Calculated properties

(110)-oriented BiLuO4 surface [#13] / r²SCAN / E_surf: 1.06 J/m²
Na3LaAs2 [P-3m1], (01-12) surface / r²SCAN / E_surf: 0.50 J/m²
Sn4Be5Cu4Li5NaSiS20 [#82], point defect Ni_Cu / the study of a defect (r²SCAN, along one configuration coordinate) / FWHM of the defect emission band at room temperature: 0.30 eV / defect Huang-Rhys factor S: 7.0
Sn2TeI2 [R-3m] / rev-vdW-DF2 / net spin moment: 0.00 Bohr magnetons per atom
PdPrSb [#194] / r²SCAN (remark: 4f levels left out) / computed E_gap: 0.00 eV
Sc2Mo3O12 [Pbcn] / r²SCAN / volume per atom: 18.1 A^3/atom
GaFeCa2O6 [#14] / r²SCAN+rVV10 / bulk elastic modulus: 187 GPa
Mg2Al2Te2S3 [P-3m1] / r²SCAN+rVV10 / shear modulus: 22 GPa / modulus of elasticity: 54 GPa
(010)-oriented AlInAs2 surface [#33] / r²SCAN+rVV10 / E_surf: 0.75 J/m²
Al3CuLa [#12] / r²SCAN / bulk elastic modulus: 80 GPa
Sr2Y2C5N10 [#12] / r²SCAN / density: 3.33 g/cm^3 / ΔE vs. competing phases: 17 meV/atom / energy of cohesion: 6.08 eV atom⁻¹
Ca8Ga12O25(O2) [Cmm2], (310) surface / r²SCAN / E_surf: 1.22 J/m²
(131)-oriented Pt3Ni2Mn surface [#65] / r²SCAN / E_vac − EF: 4.87 eV
Nb6Ti2Mg2NaN11 [#166] / r²SCAN / density: 6.32 g/cm^3 / ΔE vs. competing phases: 66 meV/atom / energy of cohesion: 6.14 eV atom⁻¹ / D(EF): 0.35 per eV per atom
ZrGaF7 [#14] / r²SCAN / shear modulus: 61 GPa / modulus of elasticity: 150 GPa
Zr4O6(OH)4·H2O [#9] / r²SCAN / net spin moment: 0.00 Bohr magnetons per atom
NbBaKS4 [#62] / an optimally tuned hybrid (PBE-based, with a spin-orbit correction) / offset of the lowest direct gap above the band gap, calculated with the optimally tuned hybrid: 0.00 eV
Al9InMg5Te20 [#1] / r²SCAN+rVV10 / volume per atom: 32.4 A^3/atom
Cu2TeS3 [#9] / HSE / computed E_gap: 1.54 eV
MoB2O6 [#2] / r²SCAN / net spin moment: 0.00 Bohr magnetons per atom
Y2La2O5Se [#164] / r²SCAN / density: 6.03 g/cm^3 / ΔE vs. competing phases: 90 meV/atom / energy of cohesion: 6.82 eV atom⁻¹
Pt7Rh9Ta4 [#6] / r²SCAN / volume per atom: 14.9 A^3/atom
Bi3LiO8 [#65] / r²SCAN+rVV10 / net spin moment: 0.00 Bohr magnetons per atom
NaScSn [P4/nmm] / r²SCAN / heat of formation: -0.39 eV atom⁻¹
MgSc2C [#156] / GGA-PBEsol / heat of formation: -0.33 eV atom⁻¹
HgCd2Te3 [Cc], (13-3) surface / r²SCAN+rVV10 / E_surf: 0.33 J/m²
Ga2In4O9 [#63] / r²SCAN / density: 6.79 g/cm^3 / ΔE vs. competing phases: 20 meV/atom / energy of cohesion: 4.63 eV atom⁻¹
ZnMgSr3As2Se2 [#160] / r²SCAN+rVV10 / shear modulus: 36 GPa / modulus of elasticity: 87 GPa
(310)-oriented Al2Sr2O5 surface [#46] / r²SCAN / E_surf: 1.21 J/m²
(110)-oriented KTiO4H3 surface [#198] / r²SCAN / E_surf: 0.19 J/m²
Al6CON4 [#4] / r²SCAN / shear modulus: 117 GPa / modulus of elasticity: 293 GPa
Zr6CsO6N3 [#162] / r²SCAN / volume per atom: 16.8 A^3/atom